Computed values

Crystal  Symmetry  System  Theory  Result
Ca2Al2Se5  P-3m1, No. 164  ε_biax = +0.5% in the (0001) plane  MACE-MPA-0+D3(BJ) (machine-learned potential)  lowest optical phonon at the zone centre (negative if imaginary) 33.22 cm⁻¹
ScGaAlN3  I4mm, No. 107  ε_biax = +4.5% in the (110) plane  DFT (PBEsol)  lowest optical phonon at the zone centre (negative if imaginary) -188.4 cm⁻¹
Ru2Si  Fm-3m, No. 225  at a pressure of 8 GPa  DFT (PBEsol)  lowest optical phonon at the zone centre (negative if imaginary) 205.4 cm⁻¹
FePdNi  I4mm, No. 107  -  r2SCAN meta-GGA  lowest optical phonon at the zone centre (negative if imaginary) 136.4 cm⁻¹
Pb3PtS7Te  R3m, No. 160  -  DFT (PBEsol)  lowest optical phonon at the zone centre (negative if imaginary) 11.66 cm⁻¹
LaY3Sb2Se2  Pm, No. 6  ε_biax = -1.5% in the (100) plane  DFT (PBEsol)  lowest optical phonon at the zone centre (negative if imaginary) 63.04 cm⁻¹
Ga4AlP4Sb  Imm2  -3% biaxial strain in the (001) plane, other dimensions held  r2SCAN meta-GGA  lowest optical phonon at the zone centre (negative if imaginary) 60.88 cm⁻¹
ZnIr2S4  Fd-3m  -  r2SCAN meta-GGA  lowest optical phonon at the zone centre (negative if imaginary) 110.6 cm⁻¹; mean lattice thermal conductivity at 300 K 30.05 W/(m K); mean lattice thermal conductivity at 300 K with a single isotope of each element 30.90 W/(m K)
KIn2ClBr2  I4/mmm, No. 139  -  DFT (PBEsol)  lowest optical phonon at the zone centre (negative if imaginary) 15.30 cm⁻¹; mean electronic relative permittivity 5.449; long-wavelength refractive index (mean over directions) 2.334
V4Mo  R-3m, No. 166  at a pressure of 12 GPa  PET-OMAD-S (machine-learned potential)  lowest optical phonon at the zone centre (negative if imaginary) 185.6 cm⁻¹
TlSiP  R3m, No. 160  -  MACE-MPA-0 (machine-learned potential)  lowest optical phonon at the zone centre (negative if imaginary) 29.53 cm⁻¹
ScTaAg8  P4/m, No. 83  -  r2SCAN meta-GGA  lowest optical phonon at the zone centre (negative if imaginary) 81.37 cm⁻¹